Calculated properties

LaNiSb [F4̄3m, No. 216] / WC / hole mass (harmonic mean over directions) 0.270 m_e
Al₂NP [Pmc2₁, No. 26], [010] axis strained uniaxially by -4.5% / HSE06 / theoretical smallest direct gap 1.870 eV